DFT results

low-density non-crystalline InGaZnO₄ (mass density 5.53 g/cm³), O atom (bonded to 2 In and 1 Zn at 1.94 to 2.11 Å), defect-free, melt-quenched sample 7 by DFT-r2SCAN (remark: such values missed their lab check; a learned potential made the glass; the sign means little, as η is near 1) => quadrupole coupling C_Q of ¹⁷O -3.28 MHz, field-gradient asymmetry η 0.93